First-principles data

At the hybrid DFT (HSE06) level, orthorhombic CdAsP in I212121 shows an energy of formation of -0.13 eV/atom.
According to DFT (r2SCAN), monoclinic Sr3La4O9 in Cc has an energy of formation of -3.38 eV/atom.